Calculations on the (Mg_Si + Sc_Si) complex in 4H-SiC (4H polytype, charge +1, spin 2, on the hexagonal site of Si and the quasi-cubic site of Si, about Cs symmetry, nucleus: C with 3 Si at 1.85 to 1.87 Å and 1 Mg at 2.12 Å, 5.84 Å from the atom with the most spin, mean of 2 alike) with PBEsol on HSE06 geometries (remark: the ground state is unsure; not a gapped ground state in this method) yield an A_iso(¹³C) of 6.22 MHz, a ¹³C anisotropic hyperfine parameter b (A∥ = a + 2b) of 8.30 MHz and a site spin magnetisation (Voronoi-cell integration) of 0.379 electrons.
With r2SCAN on HSE06 geometries, we obtain for the (Si_C + C_i) complex in diamond (C) (charge +1, spin 1/2, about Cs symmetry, nucleus: C with 4 C at 1.48 to 1.58 Å, 2.18 Å from the atom with the most spin, mean of 2 alike) (remark: in a test radical the isotropic part was over 25% off the all-electron value) an A_iso(¹³C) of 28.8 MHz and a ¹³C anisotropic hyperfine parameter b (A∥ = a + 2b) of 2.55 MHz.